When trimethylaluminium adsorbed on a full inhibitor layer of (dimethylamino)trimethylsilane (bound by SiMe3(NMe2) + H* → SiC3H9* + C2H7N; 2.8 per nm²), less one molecule per cell, on amorphous SiO2 with 4.1 OH per nm² (1.45 nm² cell) is calculated with transition-state theory on HSE06-D3(BJ)//r2SCAN+rVV10 (remark: not checked against measurements; one patch of a glass that a learned potential made; the slab has a lower form; with estimated vibrations), the Arrhenius parameter Ea of molecular desorption at 250 °C is 0.90 eV, the log10(k_des/s⁻¹) for molecular desorption at 150 °C is 8.5, the log10(k_des/s⁻¹) for molecular desorption at 250 °C is 10.5 and the log10(k_des/s⁻¹) for molecular desorption at 350 °C is 11.9.
We ran transition-state theory on ωB97M-V//r2SCAN+rVV10 on trimethylgallium adsorbed on a full inhibitor layer of (dimethylamino)trimethylsilane (bound by SiMe3(NMe2) + H* → SiC3H9* + C2H7N; 2.7 per nm²) on amorphous Al2O3 with 7.2 OH/nm² (1.11 nm² supercell) (remark: not checked against measurements; one patch of a glass that a learned potential made; the slab has a lower form; with estimated vibrations) and found that its Arrhenius parameter Ea of molecular desorption at 250 °C is 0.53 eV, its log10(k_des/s⁻¹) for molecular desorption at 150 °C is 9.8, its log10(k_des/s⁻¹) for molecular desorption at 250 °C is 11.0 and its log10(k_des/s⁻¹) for molecular desorption at 350 °C is 11.8.
We ran transition-state theory on r2SCAN+rVV10 on bis(2,4-dimethylpentadienyl)ruthenium adsorbed on a full inhibitor layer of aniline (bound by aniline → C6H6N* + ½ H2; 1.9 per nm²), less one molecule per cell, on bare Ru(0001) (1.57 nm² cell) (remark: not checked against measurements; with estimated vibrations) and found that its Arrhenius parameter Ea of molecular desorption at 250 °C is 2.95 eV, its log10 of the attempt frequency for molecular desorption in s⁻¹ at 250 °C is 19.7, its log10(k_des/s⁻¹) for molecular desorption at 150 °C is -15.5, its log10(k_des/s⁻¹) for molecular desorption at 250 °C is -8.8 and its log10(k_des/s⁻¹) for molecular desorption at 350 °C is -4.2.
We ran transition-state theory on optB88-vdW//r2SCAN+rVV10 on (cyclopentadienyl)trimethoxohafnium adsorbed on Cu(111) (clean surface) (0.88 nm² supercell) (remark: not checked against measurements) and found that its Arrhenius parameter Ea of molecular desorption at 250 °C is 0.97 eV, its log10(k_des/s⁻¹) for molecular desorption at 150 °C is 8.6, its log10(k_des/s⁻¹) for molecular desorption at 250 °C is 10.8 and its log10(k_des/s⁻¹) for molecular desorption at 350 °C is 12.3.
We ran transition-state theory on optB88-vdW//r2SCAN+rVV10 on thiophene adsorbed on W(110) (clean surface) (1.13 nm² supercell) (remark: not checked against measurements) and found that its Arrhenius parameter Ea of molecular desorption at 250 °C is 2.51 eV, its log10(k_des/s⁻¹) for molecular desorption at 150 °C is -11.7, its log10(k_des/s⁻¹) for molecular desorption at 250 °C is -6.0, its log10(k_des/s⁻¹) for molecular desorption at 350 °C is -2.1 and its log10(k_des/s⁻¹) for molecular desorption at 450 °C is 0.6.
When tricarbonyl(2,3-dimethylbutadiene)ruthenium adsorbed on NH2/NH-terminated amorphous Si3N4 (4.3 NH2/nm², 4.3 NH/nm²) (1.16 nm² supercell) is calculated with transition-state theory on optB88-vdW//r2SCAN+rVV10 (remark: not checked against measurements; one patch of a glass that a learned potential made; the slab has a lower form), the Arrhenius parameter Ea of molecular desorption at 250 °C is 0.81 eV, the log10(k_des/s⁻¹) for molecular desorption at 150 °C is 8.2, the log10(k_des/s⁻¹) for molecular desorption at 250 °C is 10.1, the log10(k_des/s⁻¹) for molecular desorption at 350 °C is 11.3 and the log10(k_des/s⁻¹) for molecular desorption at 450 °C is 12.2.
When H2 adsorbed on amorphous HfO2 with 6.7 OH per nm², carrying the product of O-H* + MoO2Cl2 → O-MoO2Cl* + HCl (1.19 nm² cell) is calculated with transition-state theory on HSE06-D3(BJ)//r2SCAN+rVV10 (remark: not checked against measurements; one patch of a glass that a learned potential made), the Arrhenius parameter Ea of molecular desorption at 250 °C is 0.04 eV, the log10(k_des/s⁻¹) for molecular desorption at 150 °C is 12.2, the log10(k_des/s⁻¹) for molecular desorption at 250 °C is 12.3, the log10(k_des/s⁻¹) for molecular desorption at 350 °C is 12.4 and the log10(k_des/s⁻¹) for molecular desorption at 450 °C is 12.4.
When bis(ethylcyclopentadienyl)ruthenium adsorbed on a full inhibitor layer of chlorotrimethylsilane (bound by SiMe3Cl → SiC3H9* + Cl*; 2.2 per nm²) on TiN(100) (clean surface) (1.78 nm² supercell) is calculated with transition-state theory on rev-vdW-DF2//r2SCAN+rVV10 (remark: not checked against measurements; with estimated vibrations), the Arrhenius parameter Ea of molecular desorption at 250 °C is 0.59 eV, the log10(k_des/s⁻¹) for molecular desorption at 150 °C is 11.2 and the log10(k_des/s⁻¹) for molecular desorption at 250 °C is 12.5.